Task: estimate the r2SCAN+rVV10 result for a C atom (in C2H6Al; bonded to 2 H, C and Al) of the adsorbed product of the step O-AlEt2* → O-AlHEt* + CH2=CH2 (earlier: AlEt3 monomer binds at O-H and loses Et as C2H6) on SiO$_{2}$(101) (α-cristobalite, single SiOH: 4.9 nm⁻²) (adsorbed at an areal density of 0.61/nm²) (remark: the product may have lower forms).
Answer: bond length C-H 1.10 Å, bond length C-C 1.54 Å, bond length C-Al 1.96 Å and height above the adsorbate-free surface's top heavy atom 2.2 Å